First-principles data

## GaCl$_2$I (space group C2/m), at 3 GPa
optPBE-vdW results
softest optical mode frequency at q = 0 (negative if unstable): 17.89 cm⁻¹